First-principles data

Crystal & System & Theory & Result \\
\hline
intermediate in the gas-phase protonolysis reaction IrClF5 + HCl → IrCl2F4 + HF & quartet, whose only reacting bonds are the old Ir-F and the new H-F & ωB97X-D3(BJ) & Ir-F distance (bond that the reaction breaks) 2.17 Å; Ir-F Mayer bond order (bond that the reaction breaks) 0.28; H-Cl distance (bond that the reaction breaks) 1.89 Å; H-Cl Mayer bond order (bond that the reaction breaks) 0.24; Ir-Cl distance (bond that the reaction forms) 3.65 Å; Ir-Cl Mayer bond order (bond that the reaction forms) 0.02 \\
gas-phase formation of Ir(CH3O)2F4 and HF from Ir(CH3O)F5 and CH3OH by protonolysis & - & ωB97X-D3(BJ) & Ir-F distance (reacting bond in the first reactant) 1.86 Å; Ir-F Mayer bond order (reacting bond in the first reactant) 0.87; Hirshfeld charge on the Ir in the first reactant 0.81 e; H-O distance (reacting bond in the second reactant) 0.96 Å; H-O Mayer bond order (reacting bond in the second reactant) 0.98 \\